| Formula | Symmetry | System | Functional | E_vac − EF [eV] |
|---|---|---|---|---|
| Sr3PtBi2(102) | #62 | - | r²SCAN+rVV10 | 2.94 |
| Th2Tc3CoSi4 | Ccce | (010) surface, no spin | r2SCAN | 2.90 |
| Pd5Tl3 | Pmma | (011) surface | r2SCAN | 4.34 |
| ZrAu(110) | #99 | - | r2SCAN | 4.05 |
| NaTi4S8(110) | #216 | - | r2SCAN | 5.60 |
| Y3Pd2 | P4/mbm | (301) surface | r2SCAN | 3.13 |
| In2Zr7N8(0001) | #187 | - | r2SCAN | 3.84 |
| Ba6SnO2(001) | #12 | - | r²SCAN+rVV10 | 2.72 |